Calculated properties

HSE06 ΔSCF on r²SCAN geometries run on 2H-tungsten(IV) selenide, Mo at the W position adjacent to a Se monovacancy, 2H polytype, at the measured lattice, charge 0, atom: W with 5 Se at 2.49 to 2.53 Å and 1 Mo at 3.09 Å, 2.5 Å from the defect (remark: such values missed their lab check, which had only other elements) finished: W 4f core-level binding energy shift from the defect-free crystal = 0.02 eV